DFT results

ligand detachment step from Ru(C6H6)(chd)* to chd* + Ru(C6H6)* at the Ru(10-11) surface, chd: 1,3-cyclohexadiene by rev-vdW-DF2 (remark: this method missed its lab check; the path may rise further; only an estimate, as no saddle converged) -> activation barrier from the adsorbed reactant 1.25 eV, energy of the transition state relative to the gas-phase reactant -0.71 eV
wurtzite GaN with Li on 4.17% of the cation sites and P on 4.17% of the cation sites, stress-free, one quasi-random Ga44Li2P2N48 cell, lowest unconstrained path found for polarization reversal in 48 formula units by PBEsol (remark: not checked against measurements) -> switching barrier 109.4 meV per formula unit
amorphous In-Ga oxide (In:Ga = 1:2), O atom (bonded to 3 Ga; 3.41 Å from the defect) at interstitial H (charge -1; as H on metal; nearest metals Ga at 1.5 Å, In at 2.7 Å, Ga at 2.8 Å, Ga at 3.5 Å and Ga at 3.6 Å) by LAK on r2SCAN geometries (remark: such values missed their lab check; a learned potential made the glass; usually not the lowest form at this charge; includes a lasting rearrangement of the glass) -> quadrupole coupling C_Q of ¹⁷O 5.96 MHz
wurtzite AlN [P63mc], Au on Al's site, net spin 2 μB at charge 0 and 1 μB at charge -1 by HSE06 (remark: such values missed their lab check) -> relaxation energy (charge 0, from the geometry of charge -1) 0.53 eV, Huang Rhys factor (charge 0, from the geometry of charge -1) 13, effective phonon energy (charge 0, along the 0/-1 configuration coordinate) 28 meV, relaxation energy (charge -1, from the geometry of charge 0) 0.56 eV, Huang Rhys factor (charge -1, from the geometry of charge 0) 14, effective phonon energy (charge -1, along the 0/-1 configuration coordinate) 30 meV
a shorted capacitor of polar (Pca21) Hf0.5Zr0.5O2 (001) between V(111) electrodes, 8 cation planes thick, ordered alloy, bcc V strained to fit the film, abrupt single-domain model, polarization counted from cubic fluorite by HSE06 band edges on the r2SCAN+rVV10 line-up (remark: this method missed its lab check; an electrode reconstructed) -> electron barrier (interface that the polarization points away from) 1.48 eV, electron barrier (interface that the polarization points toward) 1.68 eV, hole barrier (interface that the polarization points away from) 4.29 eV, hole barrier (interface that the polarization points toward) 4.08 eV
indium gallium oxide (amorphous, 2 In per 1 Ga), O atom (bonded to 2 In and 1 Ga; 3.53 Å from the defect) at an O vacancy holding two H (charge +2; as one H on metal and a hydroxyl; the missing O was bonded to 1 In and 2 Ga; nearest metals Ga at 1.8 Å, Ga at 2.0 Å, In at 2.6 Å, In at 3.3 Å and In at 3.3 Å) by r2SCAN (remark: not checked against measurements; a learned potential made the glass; includes a lasting rearrangement of the glass; without the cell's charged background, about 0.2 eV higher per unit of positive charge; with the core hole its sign may differ) -> initial-state O 1s binding-energy shift (relative to its element's mean in the defect-free film) -0.43 eV, initial-state O 1s binding-energy shift (relative to the same atom without the defect) 0.09 eV
monoclinic (P21/c) ZrO2 with Al on 12.5% of the cation sites and compensating vacancies on 3.12% of the O sites, with the dopants clustered on neighbouring sites, stress-free, Zr28Al4O62 cell by PBEsol (remark: not checked against measurements) -> mean optical permittivity 5.04
amorphous phase of MgSiO3, one H2O molecule, at one cell's bottleneck, in a ring of 1 Mg, 4 Si and 5 O atoms, centred 1.8 Å from the nearest atom of the undisturbed glass, closest contact H to O 1.57 Å by PBE0-D3(BJ) on r2SCAN+rVV10 geometries (remark: not checked against measurements; a learned potential made the glass; bonds of the glass change; for the intact gas, which may also react with the glass; a lower path may be missing) -> barrier to permeation (highest point of the easiest path through the glass, relative to the free gas) 1.56 eV, barrier to diffusion (highest point of the easiest path through the glass, relative to the lowest site) 2.88 eV
IrSi (iridium silicide) [No. 62], vacancy-assisted cobalt migration, Ir sublattice, paired with V_Ir, lattice parameters b < a < c, rich limits at the elemental references or the onset of spontaneous vacancy formation, other compounds not considered by RPBE on r2SCAN geometries (remark: the same calculation in r2SCAN missed its lab check; diffusion in real samples may be far faster) -> activation energy of diffusion with equilibrium vacancies (Ir-rich) 4.15 eV, activation energy of diffusion with equilibrium vacancies (Si-rich) 2.82 eV
the reaction ZrCpCl* → ZrCl* + (Cp)* on Al-terminated D023-ZrAl3(110) by harmonic transition-state theory on rev-vdW-DF2 (remark: this method missed its lab check on barriers; a much lower path may exist; DFT didn't follow the whole path) -> log10 of the forward rate constant in s⁻¹ (200 °C) -4.5, log10 of the forward rate constant in s⁻¹ (300 °C) -1.3, log10 of the forward rate constant in s⁻¹ (400 °C) 0.9, log10 of the backward rate constant in s⁻¹ (300 °C, per site at unit coverages) 7.4
gallium zinc oxide (amorphous, 5 Ga per 1 Zn), O atom (of a hydroxyl; neighbours Ga at 1.88 Å (which has 5 O), Ga at 2.07 Å (5 O); H at 0.989 Å; 0.99 Å from the defect) at interstitial H (charge -1; as a hydroxyl; nearest metals Ga at 2.3 Å, Ga at 2.6 Å, Ga at 2.7 Å, Zn at 3.0 Å and Ga at 3.2 Å) by r2SCAN ΔSCF (remark: a learned potential made the glass; metals trap two of the electrons; includes a lasting rearrangement of the glass; without the cell's charged background, about 0.2 eV higher per unit of positive charge) -> core-level O 1s binding-energy shift (relative to its element's mean in the defect-free film) 0.58 eV
indium zinc oxide (amorphous, 1 In per 1 Zn), O atom (bonded to 3 In and 2 Zn; to 2 In and 1 Zn without the defect; 3.65 Å from the defect) at interstitial H (charge -1; as a hydroxyl; nearest metals In at 2.6 Å, In at 2.7 Å, In at 3.2 Å, In at 3.2 Å and In at 3.4 Å) by HSE06 on r2SCAN geometries (remark: such values missed their lab check; a learned potential made the glass; it may ionize in a larger cell; metals trap two of the electrons, and in HSE06 such forms are almost never as stable as charge +1) -> quadrupole coupling C_Q of ¹⁷O 2.69 MHz
wurtzite GaN, pair made of gallium-site magnesium and nitrogen-site arsenic, ground-state structure at each charge state q by HSE06 (remark: the pair may not be bound; not checked against measurements) -> change in formation energy at a hydrostatic volume change of -1.5% (charge -1, Fermi level at the valence band top) 362 meV, change in formation energy at a hydrostatic volume change of +1.5% (charge -1, Fermi level at the valence band top) -356 meV, change in formation energy at -2% biaxial strain in the (001) plane (charge -1, Fermi level at the valence band top) 741 meV, change in formation energy at +2% biaxial strain in the (001) plane (charge -1, Fermi level at the valence band top) -893 meV, change in formation energy at -1% strain under uniaxial stress along [100] (charge -1, Fermi level at the valence band top) 88 meV, change in formation energy at +1% strain under uniaxial stress along [100] (charge -1, Fermi level at the valence band top) -166 meV
bare RuO2(110), ordered monolayer of the amine C4H11N (R-NH2 → RNH2*, R = butyl), 2.55 molecules per nm², 1 per cell by rev-vdW-DF2 (remark: r2SCAN+rVV10's magnetism here may be an artefact; without spin, though the layer may be magnetic) -> number of gauche bonds in the tails 0 per cell, mean number of bonds to the surface 1 per molecule, bond length from the molecule's N to the surface's Ru 2.15 Å
otherwise clean AlAs(110) surface, reaction Ga(CH3)2* → GaCH3* + CH3* (decomposition of an adsorbed fragment; the group's CH3 moves to a surface Al atom that is three or more bonds from its site, and its Ga atom bonds to a surface As atom that is two bonds from its site) at two bonded surface atoms (Al-CH3 and As-Ga(CH3)2), 1.36 nm² surface cell by RPBE//r2SCAN+rVV10 (remark: r2SCAN+rVV10 missed its lab check on barriers) -> activation barrier 0.74 eV, reverse barrier 0.26 eV
Ru-Al compound Ru2Al3 [No. 139], freestanding 0.65 nm (110) film, 3 atomic layers thick, [1-10] transport at 300 K, states projected onto atom-centered spheres by r2SCAN -> share of the ballistic conductance (layer 1 from the top, Al/Ru) 38.8 %, share of the ballistic conductance (layer 2 from the top, Al/Ru) 22.4 %
amorphous Ga2O3, O atom (bonded to 3 Ga; 3.99 Å from the defect) at an O vacancy holding one H (charge -1; as H on metal; the missing O was bonded to 3 Ga; nearest metals Ga at 1.6 Å, Ga at 1.9 Å, Ga at 2.1 Å, Ga at 3.2 Å and Ga at 3.4 Å) by r2SCAN (remark: such values missed their lab check; a learned potential made the glass; metals trap two of the electrons) -> quadrupole coupling C_Q of ¹⁷O 4.33 MHz, field-gradient asymmetry η 0.27
baddeleyite (ZrO2), zirconium-site ruthenium, q = -3, S = 1/2, approximately C1 symmetry by HSE06 (remark: this charge is never the stable one) -> net spin on all the O atoms 0.12 electrons, net spin on all the Ru atoms 0.93 electrons, net spin on all the Zr atoms -0.05 electrons
near-interface H_i at the GaN(1-100)/SiO2 interface, 1.3 Å into GaN from interface 2, bonded to 1 N in charge state +1 and to 3 Ga in charge state -1 by HISS (remark: one site in one model; the H stays a proton, with its electrons on the stack's own atoms; its depth differs with its charge; the same calculation in HSE06 missed its lab check) -> effective correlation energy U (charge 0) -0.16 eV
indium zinc oxide (amorphous, 5 In per 1 Zn), Zn atom (bonded to 4 O; 3.24 Å from the defect) at interstitial H (charge -1; as a hydroxyl; nearest metals In at 2.4 Å, In at 2.7 Å, In at 2.8 Å, In at 2.8 Å and Zn at 3.2 Å) by LAK on r2SCAN geometries (remark: such values missed their lab check; a learned potential made the glass; it may ionize in a larger cell; metals trap two of the electrons, and in HSE06 such forms are almost never as stable as charge +1; includes a lasting rearrangement of the glass) -> quadrupole coupling C_Q of ⁶⁷Zn -23.4 MHz
scission of surface-bound Mo(CO)2 into surface-bound Mo(CO) and CO on Mo(110) predosed with C to 11.6 atoms/nm², surface cell area 1.12 nm² by r2SCAN+rVV10//rev-vdW-DF2 (remark: the same calculation in rev-vdW-DF2 missed its lab check on clean surfaces' barriers; the surface itself rearranges; the layer rearranges into a lower form than its reference; the layer has a lower arrangement that the search missed; counts from the reactant's rearranged layer; the search may have missed a lower arrangement of the layer; may include a further rebuilding of the surface) -> activation barrier from the adsorbed reactant 1.47 eV, reverse activation barrier from the separately adsorbed products 1.06 eV
indium zinc oxide (amorphous, 1 In per 2 Zn), O atom (bonded to 4 Zn at 1.93 to 2.03 Å), defect-free, melt-quenched sample 3 by r2SCAN with semicore states (remark: such values missed their lab check; a learned potential made the glass) -> quadrupole coupling C_Q of ¹⁷O 1.21 MHz
m-HfO2, hafnium-site rhodium, charge 0, spin 1/2, about C1 symmetry, nucleus: O with 1 Rh at 1.96 Å and 2 Hf at 2.07 to 2.09 Å, 1.96 Å from the atom with the most spin by r2SCAN on HSE06 geometries -> quadrupole coupling eQVzz/h of ¹⁷O -6.21 MHz, net spin on the atom (in its Voronoi cell) 0.008 electrons
1T-HfS2, hafnium-site lithium by DD-RSH-CAM -> transition level above valence band (+1/-1) 0.41 eV, transition level below conduction band (+1/-1) 1.66 eV, transition level above valence band (-1/-3) 0.98 eV, transition level below conduction band (-1/-3) 1.08 eV
beta-Si3N4, silicon-site vanadium, charge -1, spin 1, about Cs symmetry, nucleus: N with 2 Si at 1.68 Å and 1 V at 1.88 Å, 1.88 Å from the atom with the most spin by r2SCAN on HSE06 geometries -> quadrupole coupling eQVzz/h of ¹⁴N 1.22 MHz, net spin on the atom (in its Voronoi cell) 0.009 electrons
atomic H adsorbate on Si-terminated tetragonal MoSi2(112) with a preadsorbed H density of 4.8 per nm², surface cell area 1.65 nm² by optB88-vdW//rev-vdW-DF2 (remark: the same calculation in rev-vdW-DF2 missed its lab check on clean surfaces) -> formation energy (against H2(g)) -0.23 eV
N2H4* → 2 NH2* on CH2CHCH2-precovered Rh(211) (2.8 CH2CHCH2/nm²), surface cell area 1.07 nm² by harmonic transition-state theory on rev-vdW-DF2 (remark: this method missed its lab check on clean surfaces' barriers; any barrier to entering the layer is left out) -> log10 of the reaction probability per collision from the gas (300 °C, if the layer doesn't block it) 0.0
bare W(110), band of the symmetric C-H stretch of CH3 bonded to C (one mode per cell) at the reacting site after the step EtSH → SEt* + H* (EtSH dissociates at a bond to H), 1.1 nm² cell by PBEsol (remark: such values missed their lab check in r2SCAN+rVV10; the product may have lower forms) -> harmonic wavenumber 2944 cm-1
WF6 adsorbed on α-cristobalite SiO2(101) with 4.9 Si-H per nm², coverage 0.61 per nm², intact by r2SCAN+rVV10 (remark: not checked against measurements) -> adsorption energy (negative if bound) -0.28 eV
diamond cubic Si [No. 227], pair made of a carbon interstitial defect and a substitutional tin dopant, spin state with total moment 1 μB for defect charge +1 and 0 μB for defect charge 0 by DD-r2SCAN + one-dimensional multiphonon theory with HSE06 coupling (remark: from an extrapolated curve; other routes probably dominate; such values missed their lab check badly, and real capture can be far faster) -> direct multiphonon capture cross-section at 300 K (hole capture at charge 0) 4.7e-16 cm²
2H-stacked WSe2 (P63/mmc) in which molybdenum substitutes for 4.17% of the tungsten atoms (impurity density 6.7×10²⁰ cm⁻³), bulk layered host at its undoped r2SCAN+rVV10 lattice constants, regularly spaced neutral dopants, without spin-orbit effects by LAK on r2SCAN+rVV10 geometries (remark: not checked against measurements) -> band velocity relative to the undoped band's (corrected for the array's band folding, conduction band, at the level that one electron per dopant would reach) 0.97, spectral weight kept by the unfolded band (conduction band, at the level that one electron per dopant would reach) 96 %, share of the band on Mo (conduction band, at the level that one electron per dopant would reach) 8.8 %, share of the band on the replaced atom before doping (conduction band, at the level that one electron per dopant would reach) 3.2 %
HfN (hafnium nitride) [No. 225], free-standing [110] NW (diameter 1.28 nm), 36-atom Hf18N18 repeat unit, axial transport at 300 K by r2SCAN (remark: not checked against measurements; magnetic here, unlike the bulk, perhaps spuriously; another spin state competes) -> ballistic conductance 3.36 G₀, ballistic conductance per cross-sectional area 0.202 ×10¹⁵ S/m², ratio to the bulk's ballistic conductance per area 0.175, ratio to the bulk's conductivity (at the same constant relaxation time) 0.0589, share of the ballistic conductance in the majority spin channel 61 %